Formula	Method	Theoretical band gap [eV]	experiment
wurtz-stannite Ag2CdGeS4	an optimally tuned hybrid with spin-orbit coupling	2.11	Ag2CdGeS4 (orthorhombic, Pna2_1, Pna21): band gap = 2.32 eV